DFT results

Ag-Cu-Al compound AgCuAl (P2_1/m, no. 11), (010) face, slab thickness = 8.8 Å by DFT (PBEsol) (remark: doubtful) -> density of states N(E) averaged over approximately EF ± 0.2 eV 0.334 states/eV per atom
Zr2CuSi4 (zirconium copper silicide) (Cmcm, no. 63), (001) face, slab thickness = 3.7 Å by DFT-LDA (remark: doubtful: it includes the strain energy of another functional's geometry) -> surface energy per unit area 1.80 J m⁻²
half-Heusler LiMgBi (F-43m) by r2SCAN meta-GGA -> polycrystalline longitudinal elastic wave velocity vl 3.666 km/s, vt (polycrystal) 2.227 km/s, elastic-constant Debye temperature TD 247.1 K
AuHf4C2S (P-6m2, no. 187) by DFT (PBEsol) -> density of states N(E) averaged over approximately EF ± 0.4 eV 0.421 states/eV per atom
Mg-Au-In compound Mg3Au2In (Pmc2_1, no. 26) by PET-MAD-S 1.6 (machine-learned potential) (remark: without LO-TO splitting) -> highest optical phonon frequency at Γ 274 cm⁻¹
Mo3TaS4Se4 (Pm, no. 6), ultrathin sheet, 2L by BEEF-vdW (remark: doubtful) -> E_vac − EF 5.67 eV
Ag-Cu compound Ag5Cu4 (P31m, no. 157), (10-10) face, slab thickness = 8.3 Å by r2SCAN meta-GGA -> E_vac − EF 4.17 eV
Hf2Mo3Ge4 (P21/c) by DFT (PBEsol) -> density of states N(E) averaged over approximately EF ± 0.4 eV 0.622 states/eV per atom, arithmetic mean of the Voigt and Reuss shear moduli 82.22 GPa, polycrystalline Young's modulus (Hill) 215.2 GPa, polycrystalline Poisson's ratio ν (Hill average) 0.309, polycrystalline longitudinal elastic wave velocity vl 5.268 km/s, vt (polycrystal) 2.772 km/s
LuH3 (lutetium hydride) (P-3c1, no. 165), neutral missing H atom (next to 9 H and 3 Lu), supercell of 24 atoms by r2SCAN meta-GGA (remark: doubtful: the cell isn't fully relaxed) -> total spin magnetic moment of the cell 0.125 μ_B, maximum site-projected spin moment 0.008 μ_B
CoAsO4 (Imma, no. 74), (110) face, slab thickness = 10.0 Å by DFT (PBEsol) -> surface energy per unit area 1.01 J m⁻²
Ti4ZnAl11 (P4mm), Ga substituting for Al (site 6 of 7), 9.09% Ga by DFT (PBEsol) -> density of states N(E) averaged over approximately EF ± 0.4 eV 0.357 states/eV per atom
Pb6SnS3Se4 (P1) by r2SCAN meta-GGA -> calculated width of the largest electronic gap close to EF 0.325 eV, calculated HOMO-LUMO gap 0.325 eV
GaInSSe, Pb substituting for Ga in a sheet, 1 out of 9 by r2SCAN meta-GGA -> lattice constant a 3.859 Å, thickness t measured between outermost atomic centres 5.224 Å, mean distance between the dopant and its 4 nearest neighbours 2.840 Å, relative variation of the area per atom 2.387 %
Sc-Ag-Zn-Al compound Sc4AgZn2Al (R-3m, no. 166), neutral Sc-on-Al antisite, 32-atom cell, chemical potentials of the pure elements by DFT (PBEsol) -> formation energy 1.82 eV
L12 Fe3Pt (Pm-3m), Si substituting for Pt, 1 in 8 by r2SCAN meta-GGA (remark: doubtful) -> total spin magnetic moment of the cell 72.28 μ_B
BiAlTe3 (bismuth aluminum telluride) (P2_1/m, no. 11) by r2SCAN meta-GGA -> average electron effective mass 0.24 m_0